| Compound | Space group | Case | Method | Remark | Result |
|---|---|---|---|---|---|
| ordered AlP0.5As0.5 | R3m | - | PBE+D3 | - | orientationally averaged effective hole mass (harmonic average) 0.284 m_0 |
| silver aluminum telluride | P-3m1 | biaxially strained by +1.5% in the (0001) plane | GGA-PBEsol | without LO-TO splitting | highest optical phonon frequency at Γ 271 cm-1 |